Relaxed structures from a DFT study of interstitial Zn at the Ga core of the Lomer edge dislocation in GaAs (F-43m)

They can include metastable forms and reference structures, such as a clean host or a free molecule. Learned potentials proposed many of the starting structures, and made any amorphous part.

The defect in the dipole's cell (As280Ga280Zn, charge -2), relaxed in r2SCAN:
561
Lattice="19.9079 -20.1493 -2.0116 19.9108 20.1493 1.9971 0 0 16.0337" pbc="T T T"
Ga 15.847 -0.939 -0.067
Ga 19.867 -18.006 -0.009
As 18.028 -16.486 -0.006
As 21.915 -16.547 -0.009
Ga 24.406 -12.278 -0.01
Ga 20.431 -12.236 -0.006
Ga 16.534 -12.137 -0.007
Ga 12.622 -11.976 -0.004
As 26.474 -10.87 -0.011
As 22.442 -10.799 -0.007
As 10.609 -10.666 -0.003
As 14.628 -10.672 -0.005
As 18.52 -10.747 -0.007
Ga 8.63 -6.664 -0.002
Ga 12.602 -6.667 -0.004
Ga 16.511 -6.563 -0.007
Ga 20.396 -6.487 -0.009
Ga 24.4 -6.464 -0.01
Ga 28.491 -6.401 -0.01
Ga 32.562 -6.407 -0.011
As 10.617 -5.356 -0.003
As 6.732 -5.202 0.002
As 14.515 -5.225 -0.006
As 18.388 -5.06 -0.011
As 22.341 -5.031 -0.01
As 26.382 -4.985 -0.008
As 34.673 -4.987 -0.015
As 30.528 -4.887 -0.011
Ga 9.437 -1.171 0.023
Ga 11.903 -1.215 0.01
Ga 5.513 -0.822 -0.009
Ga 19.763 -0.76 -0.01
Ga 1.504 -0.745 -0.003
Ga 23.776 -0.707 -0.007
Ga 37.292 -0.702 -0.017
Ga 27.813 -0.635 -0.011
Ga 33.242 -0.632 -0.012
As 19.518 -19.408 1.999
Ga 18.276 -15.081 1.999
Ga 22.209 -15.137 1.998
As 24.285 -13.716 2.003
As 20.303 -13.648 2.002
As 16.457 -13.51 1.999
Ga 18.531 -9.355 1.998
Ga 22.463 -9.36 1.999
Ga 26.49 -9.389 1.998
Ga 10.612 -9.324 2.001
Ga 14.624 -9.327 2
As 8.603 -8.007 2.002
As 12.622 -8.009 2
As 16.578 -7.93 1.999
As 20.479 -7.904 1.998
As 24.466 -7.92 1.997
As 28.505 -7.896 1.995
Ga 10.626 -4.024 2.001
Ga 14.422 -3.865 2
Ga 6.857 -3.83 2.002
Ga 18.218 -3.658 1.998
Ga 22.17 -3.602 1.996
Ga 26.257 -3.526 1.998
Ga 34.805 -3.526 1.99
Ga 30.53 -3.385 1.994
As 8.82 -2.483 2.001
As 12.463 -2.527 2.001
As 16.189 -2.264 1.999
As 5.105 -2.21 2.003
As 20.096 -2.165 1.997
As 24.098 -2.128 1.999
As 36.969 -2.123 1.989
As 28.241 -2.019 1.994
As 32.819 -2.019 1.993
Ga 13.614 1.615 2
Ga 7.779 1.931 2.002
Ga 3.879 2.104 2.005
Ga 17.34 2.071 1.996
Ga 21.271 2.134 1.999
Ga 25.14 2.21 1.995
Ga 35.906 2.21 1.992
Zn 11.418 2.279 1.999
Ga 28.794 2.67 1.997
Ga 32.249 2.67 1.99
As 15.222 3.43 1.999
As 5.957 3.516 2.003
As 19.208 3.582 2
As 9.605 3.671 2.001
As 23.103 3.663 1.996
As 26.78 3.937 1.996
As 34.262 3.935 1.991
As 30.521 4.274 1.994
Ga 12.609 7.693 2.001
Ga 8.556 7.752 2.001
Ga 16.706 7.85 2
Ga 20.693 7.914 1.997
Ga 24.593 8.015 1.997
Ga 28.507 8.174 1.995
As 10.602 9.229 2.001
As 14.619 9.231 2.002
As 18.676 9.339 1.997
As 22.608 9.406 1.997
As 26.501 9.479 1.995
Ga 24.645 13.605 1.997
Ga 16.741 13.675 1.999
Ga 20.759 13.677 1.997
As 18.805 15.118 1.999
As 22.774 15.116 1.996
Ga 19.924 -18.003 4
As 22.017 -16.563 4
As 18.068 -16.49 4.003
Ga 24.406 -12.273 4.01
Ga 20.432 -12.233 4.006
Ga 16.534 -12.136 4.004
Ga 12.623 -11.976 4.005
As 22.441 -10.797 4.008
As 26.462 -10.848 4.022
As 10.609 -10.666 4.006
As 14.628 -10.671 4.005
As 18.52 -10.745 4.004
Ga 8.631 -6.664 4.005
Ga 12.602 -6.667 4.005
Ga 16.511 -6.563 4.006
Ga 20.397 -6.486 4.004
Ga 24.401 -6.463 4.003
Ga 28.492 -6.402 4.001
Ga 32.563 -6.407 3.997
As 10.617 -5.356 4.004
As 6.733 -5.202 4.002
As 14.515 -5.225 4.005
As 18.388 -5.06 4.008
As 22.342 -5.031 4.002
As 26.383 -4.985 4.004
As 34.674 -4.987 3.994
As 30.529 -4.888 3.999
Ga 9.437 -1.171 3.979
Ga 11.903 -1.215 3.991
Ga 5.513 -0.822 4.015
Ga 19.762 -0.758 4.003
Ga 1.504 -0.745 4.013
Ga 23.776 -0.706 4.004
Ga 37.293 -0.702 3.995
Ga 27.813 -0.635 3.999
Ga 33.242 -0.632 3.998
As 7.689 0.524 4.012
As 3.627 0.689 4.012
As 17.647 0.662 4.007
As 21.645 0.735 4.007
As 25.641 0.837 4.001
As 35.421 0.835 3.999
As 29.281 1.335 4.002
As 31.767 1.334 3.995
Ga 6.32 4.929 4.021
Ga 14.848 4.867 3.987
Ga 18.903 4.999 4.001
Ga 22.845 5.068 4
Ga 26.678 5.306 4.001
Ga 34.358 5.304 3.996
Ga 30.519 5.572 3.999
As 12.617 6.16 3.985
As 16.798 6.395 4.002
As 20.811 6.495 4.002
As 24.666 6.64 4.002
As 28.513 6.841 4
As 32.524 6.841 3.998
Ga 10.61 10.734 4.008
Ga 14.629 10.727 4.003
Ga 18.672 10.786 4.001
Ga 22.608 10.801 4.002
Ga 26.511 10.825 4
As 12.631 12.245 4.005
As 16.659 12.211 4.002
As 24.563 12.231 4
As 20.66 12.252 4.002
Ga 22.966 16.53 4.001
Ga 18.99 16.552 4.003
As 21.072 18 4.002
Ga 15.847 -0.938 4.065
As 13.739 0.367 4.07
Ga 10.428 4.76 4.104
As 8.457 6.326 4.067
As 19.537 -19.403 6.005
Ga 18.294 -15.081 6.007
Ga 22.245 -15.139 6.004
As 20.327 -13.657 6.007
As 24.333 -13.739 6.003
As 16.468 -13.514 6.007
Ga 18.531 -9.355 6.009
Ga 22.463 -9.358 6.012
Ga 26.487 -9.38 6.021
Ga 10.611 -9.323 6.009
Ga 14.622 -9.327 6.01
As 8.603 -8.005 6.011
As 12.62 -8.009 6.009
As 16.577 -7.932 6.01
As 20.479 -7.904 6.011
As 24.464 -7.914 6.015
As 28.509 -7.897 6.006
Ga 10.617 -4.016 6.003
Ga 14.403 -3.865 6.01
Ga 6.858 -3.829 5.999
Ga 18.229 -3.673 6.031
Ga 22.165 -3.597 6.005
Ga 26.256 -3.524 6.008
Ga 34.806 -3.525 5.999
Ga 30.53 -3.382 6.002
As 8.811 -2.471 5.983
As 12.451 -2.515 6.005
As 5.103 -2.212 6.016
As 20.088 -2.161 6.01
As 24.093 -2.126 6.01
As 36.971 -2.123 5.999
As 28.239 -2.017 6.004
As 32.82 -2.018 6.003
Ga 13.172 1.849 5.981
Ga 8.155 1.926 6.003
Ga 4.022 2.098 6.011
Ga 17.23 2.076 5.999
Ga 21.222 2.14 6.006
Ga 25.12 2.213 6.003
Ga 35.931 2.213 6.001
Ga 28.789 2.672 6.006
Ga 32.256 2.67 6
As 10.598 3.082 5.974
As 6.205 3.47 6.012
As 15.042 3.458 6.007
As 19.128 3.58 6.008
As 23.071 3.661 6.005
As 26.77 3.935 6.005
As 34.276 3.932 6
As 30.523 4.272 6.002
Ga 12.62 7.683 5.995
Ga 16.707 7.851 6.005
Ga 20.694 7.915 6.006
Ga 24.594 8.015 6.006
Ga 28.507 8.174 6.004
As 10.608 9.229 6.013
As 14.621 9.232 6.005
As 18.676 9.34 6.005
As 22.608 9.407 6.006
As 26.501 9.479 6.005
Ga 24.645 13.605 6.002
Ga 16.741 13.674 6.007
Ga 20.759 13.677 6.006
As 18.805 15.118 6.007
As 22.775 15.116 6.005
As 16.193 -2.29 6.062
Ga 8.538 7.787 6.054
Ga 19.936 -18.001 8.008
As 22.031 -16.563 8.007
As 18.076 -16.49 8.011
Ga 24.43 -12.287 8.006
Ga 20.444 -12.239 8.011
Ga 16.539 -12.138 8.01
Ga 12.623 -11.978 8.012
As 26.506 -10.894 8.006
As 18.528 -10.752 8.01
As 22.459 -10.81 8.008
As 10.61 -10.667 8.013
As 14.63 -10.675 8.012
Ga 8.628 -6.661 8.013
Ga 12.592 -6.666 8.012
Ga 16.502 -6.564 8.013
Ga 20.397 -6.489 8.019
Ga 24.392 -6.45 8.009
Ga 28.495 -6.398 8.007
Ga 32.565 -6.405 8.006
As 10.611 -5.347 8.01
As 6.732 -5.197 8.006
As 14.505 -5.227 8.014
As 18.386 -5.069 8.03
As 22.333 -5.023 8.011
As 26.382 -4.982 8.011
As 34.675 -4.986 8.003
As 30.531 -4.885 8.007
Ga 9.404 -1.22 8.009
Ga 11.842 -1.24 8.01
Ga 5.542 -0.813 8.015
Ga 15.716 -0.842 8.018
Ga 1.522 -0.74 8.018
Ga 19.721 -0.75 8.009
Ga 23.756 -0.702 8.012
Ga 37.303 -0.699 8.002
Ga 27.803 -0.632 8.007
Ga 33.248 -0.63 8.007
As 7.741 0.537 8.009
As 13.509 0.509 8.021
As 3.662 0.698 8.019
As 17.58 0.686 8.012
As 21.609 0.742 8.013
As 25.623 0.839 8.009
As 35.431 0.838 8.006
As 29.279 1.335 8.01
As 31.767 1.333 8.003
Ga 10.607 4.609 7.997
Ga 6.392 4.915 8.015
Ga 14.835 4.901 8.012
Ga 18.893 5.004 8.012
Ga 22.84 5.069 8.009
Ga 26.677 5.306 8.009
Ga 34.366 5.303 8.004
Ga 30.521 5.571 8.006
As 8.571 6.211 8.009
As 12.645 6.187 8.007
As 16.801 6.4 8.012
As 20.807 6.494 8.01
As 24.664 6.638 8.01
As 28.514 6.839 8.007
As 32.529 6.838 8.006
Ga 10.62 10.734 8.016
Ga 14.63 10.725 8.012
Ga 18.673 10.786 8.01
Ga 22.609 10.803 8.01
Ga 26.512 10.826 8.008
As 12.635 12.247 8.015
As 16.659 12.21 8.011
As 24.564 12.232 8.007
As 20.661 12.252 8.01
Ga 22.964 16.527 8.012
Ga 18.989 16.55 8.013
As 21.072 17.999 8.014
As 19.537 -19.403 10.011
Ga 18.294 -15.081 10.015
Ga 22.245 -15.14 10.011
As 20.327 -13.658 10.014
As 24.333 -13.739 10.009
As 16.468 -13.515 10.014
Ga 18.529 -9.358 10.012
Ga 22.469 -9.366 10.009
Ga 26.488 -9.381 9.991
Ga 10.607 -9.324 10.017
Ga 14.618 -9.328 10.015
As 8.601 -8.003 10.018
As 12.615 -8.008 10.016
As 16.574 -7.935 10.015
As 20.484 -7.916 10.012
As 24.464 -7.916 10.003
As 28.51 -7.897 10.007
Ga 10.613 -4.018 10.018
Ga 14.392 -3.866 10.017
Ga 6.846 -3.845 10.019
Ga 18.189 -3.636 10.015
Ga 22.153 -3.595 10.014
Ga 26.249 -3.522 10.014
Ga 34.807 -3.524 10.008
Ga 30.529 -3.381 10.011
As 8.794 -2.493 10.018
As 12.446 -2.512 10.018
As 5.112 -2.207 10.02
As 16.132 -2.234 10.016
As 20.069 -2.151 10.015
As 24.081 -2.123 10.016
As 36.975 -2.121 10.006
As 28.233 -2.015 10.011
As 32.822 -2.017 10.01
Ga 8.172 1.91 10.019
Ga 13.06 1.904 10.017
Ga 4.042 2.104 10.021
Ga 17.195 2.093 10.014
Ga 21.207 2.143 10.016
Ga 25.112 2.215 10.012
Ga 35.936 2.214 10.009
Ga 28.787 2.672 10.014
Ga 32.257 2.67 10.007
As 10.609 3.094 10.018
As 6.23 3.47 10.019
As 15.002 3.458 10.016
As 19.11 3.58 10.017
As 23.061 3.66 10.013
As 26.767 3.934 10.013
As 34.278 3.931 10.008
As 30.522 4.271 10.01
Ga 8.595 7.704 10.018
Ga 12.627 7.693 10.018
Ga 16.71 7.852 10.017
Ga 20.695 7.915 10.014
Ga 24.594 8.015 10.014
Ga 28.507 8.173 10.011
As 10.615 9.221 10.018
As 14.627 9.235 10.018
As 18.679 9.34 10.014
As 22.609 9.408 10.014
As 26.501 9.479 10.012
Ga 24.646 13.606 10.009
Ga 16.74 13.672 10.017
Ga 20.759 13.676 10.015
As 18.804 15.117 10.017
As 22.774 15.115 10.015
Ga 19.925 -18.003 12.016
As 22.017 -16.564 12.014
As 18.068 -16.49 12.019
Ga 24.407 -12.276 12.004
Ga 20.432 -12.235 12.015
Ga 16.533 -12.137 12.017
Ga 12.621 -11.977 12.02
As 22.443 -10.801 12.014
As 26.463 -10.849 11.989
As 10.608 -10.666 12.021
As 14.626 -10.673 12.019
As 18.519 -10.748 12.016
Ga 8.628 -6.662 12.024
Ga 12.593 -6.667 12.021
Ga 16.504 -6.566 12.018
Ga 20.399 -6.493 12.008
Ga 24.4 -6.464 12.012
Ga 28.492 -6.402 12.012
Ga 32.562 -6.408 12.014
As 10.611 -5.348 12.025
As 6.732 -5.198 12.031
As 14.507 -5.228 12.019
As 18.388 -5.071 12
As 22.339 -5.032 12.013
As 26.381 -4.985 12.016
As 34.673 -4.987 12.01
As 30.529 -4.888 12.014
Ga 9.404 -1.22 12.027
Ga 11.842 -1.24 12.026
Ga 5.542 -0.813 12.024
Ga 15.716 -0.842 12.014
Ga 1.522 -0.74 12.025
Ga 19.72 -0.75 12.02
Ga 23.756 -0.702 12.02
Ga 37.302 -0.699 12.01
Ga 27.803 -0.632 12.015
Ga 33.247 -0.63 12.014
As 7.741 0.537 12.028
As 13.509 0.509 12.013
As 3.662 0.698 12.024
As 17.58 0.686 12.016
As 21.609 0.742 12.02
As 25.623 0.839 12.015
As 35.431 0.838 12.013
As 29.279 1.335 12.018
As 31.767 1.333 12.011
Ga 10.607 4.609 12.039
Ga 6.392 4.915 12.023
Ga 14.835 4.901 12.02
Ga 18.893 5.004 12.022
Ga 22.84 5.069 12.017
Ga 26.677 5.306 12.017
Ga 34.365 5.303 12.012
Ga 30.521 5.571 12.015
As 8.572 6.211 12.027
As 12.646 6.187 12.028
As 16.801 6.4 12.023
As 20.807 6.494 12.018
As 24.664 6.639 12.018
As 28.514 6.839 12.015
As 32.528 6.838 12.014
Ga 10.62 10.733 12.02
Ga 14.63 10.724 12.025
Ga 18.672 10.785 12.019
Ga 22.612 10.805 12.018
Ga 26.511 10.827 12.016
As 12.635 12.246 12.021
As 16.659 12.209 12.021
As 24.566 12.237 12.016
As 20.66 12.251 12.019
Ga 22.969 16.532 12.018
Ga 18.992 16.552 12.02
As 21.078 18.003 12.019
As 19.518 -19.408 14.017
Ga 18.276 -15.082 14.023
Ga 22.209 -15.137 14.017
As 24.286 -13.718 14.011
As 20.303 -13.649 14.02
As 16.457 -13.511 14.022
Ga 18.531 -9.357 14.021
Ga 22.462 -9.361 14.019
Ga 26.49 -9.389 14.013
Ga 10.61 -9.324 14.026
Ga 14.622 -9.328 14.023
As 8.602 -8.006 14.027
As 12.62 -8.009 14.025
As 16.577 -7.932 14.023
As 20.478 -7.905 14.019
As 24.466 -7.921 14.018
As 28.505 -7.896 14.018
Ga 10.617 -4.016 14.032
Ga 14.404 -3.866 14.023
Ga 6.858 -3.829 14.038
Ga 18.229 -3.675 13.999
Ga 22.168 -3.602 14.018
Ga 26.255 -3.526 14.02
Ga 34.805 -3.526 14.014
Ga 30.529 -3.384 14.017
As 12.452 -2.515 14.03
As 16.194 -2.291 13.97
As 5.103 -2.212 14.023
As 20.09 -2.163 14.016
As 24.093 -2.127 14.021
As 36.97 -2.123 14.012
As 28.238 -2.018 14.017
As 32.819 -2.019 14.017
Ga 8.155 1.926 14.035
Ga 4.022 2.098 14.031
Ga 17.23 2.076 14.03
Ga 21.222 2.14 14.026
Ga 25.12 2.213 14.021
Ga 35.931 2.213 14.017
Ga 28.789 2.672 14.022
Ga 32.256 2.67 14.015
As 6.206 3.47 14.027
As 15.042 3.458 14.025
As 19.128 3.58 14.026
As 23.071 3.661 14.021
As 26.77 3.935 14.021
As 34.275 3.932 14.016
As 30.523 4.272 14.019
Ga 12.62 7.683 14.041
Ga 8.539 7.787 13.982
Ga 16.707 7.85 14.03
Ga 20.695 7.916 14.021
Ga 24.594 8.016 14.021
Ga 28.506 8.174 14.019
As 10.608 9.228 14.022
As 14.621 9.232 14.032
As 18.677 9.339 14.023
As 22.609 9.409 14.021
As 26.501 9.48 14.019
Ga 24.646 13.606 14.025
Ga 16.74 13.674 14.024
Ga 20.759 13.676 14.022
As 18.805 15.117 14.023
As 22.775 15.115 14.02
As 8.811 -2.471 14.052
Ga 13.172 1.848 14.052
As 10.598 3.082 14.061
Ga 10.428 4.76 15.931
As 13.74 0.366 15.963
As 7.689 0.524 16.025
As 3.628 0.689 16.031
As 17.648 0.661 16.02
As 21.645 0.734 16.025
As 25.641 0.836 16.023
As 35.421 0.835 16.02
As 29.281 1.334 16.026
As 31.767 1.333 16.019
Ga 6.321 4.928 16.019
Ga 14.848 4.867 16.045
Ga 18.903 5 16.032
Ga 22.846 5.068 16.026
Ga 26.678 5.306 16.025
Ga 34.358 5.304 16.02
Ga 30.518 5.572 16.023
As 12.617 6.16 16.049
As 8.457 6.325 15.969
As 16.798 6.395 16.032
As 20.812 6.496 16.024
As 24.666 6.64 16.025
As 28.513 6.841 16.023
As 32.524 6.841 16.022
Ga 10.61 10.734 16.028
Ga 14.629 10.727 16.033
Ga 18.672 10.786 16.027
Ga 22.608 10.802 16.027
Ga 26.511 10.825 16.025
As 12.631 12.244 16.031
As 16.659 12.211 16.029
As 24.563 12.232 16.027
As 20.66 12.252 16.027
Ga 22.964 16.527 16.023
Ga 18.989 16.551 16.027
As 21.072 18 16.024
